First-principles data

Compound & Symmetry & System & Functional & Harmonic mean of the directional hole effective masses [m₀] \\
\hline
sulvanite-type copper tantalum sulfide & - & - & DFT-PBEsol & 0.763 \\
Nb2BaLi2O7 & I4/mmm, No. 139 & - & DFT (LDA) & 1.384 \\
Al2Ga6Se5S3 & P3m1, No. 156 & - & rev-vdW-DF2 & 0.388 \\
Mg4Zn3O7 & R-3m & at 2 GPa & DFT-PBEsol & 1.187 \\